Computed values

formula	symmetry	case	functional	result
tetragonal Mg₆IrZn	I4/mmm	-	PET-OMat-S (machine-learned potential)	elastic constant C44 52.19 GPa; Poisson's ratio (Hill average) 0.298
cubic FeIr₃	Pm3̄m	-	r²SCAN+rVV10	density of states within about 0.4 eV of the Fermi level 0.861 states/eV per atom; spin polarisation near the Fermi level 23.74 %; largest spin moment on one atom 3.276 μB
monoclinic TaGaOCl₄	C2	2D slab, layer count 1	HISS+SOC	ionization potential 7.87 eV
Ti₃V	-	(110)-oriented film, t ≈ 11 Å, outermost Ti atoms replaced with Ta	r2SCAN	work function 3.73 eV